Simulation summary

excess oxygen atom in a-Ni55W45, averaged over cells | r²SCAN on a learned potential's geometries (remark: a learned potential made the glass) | mean hop length along the easiest endless path: 1.3 Å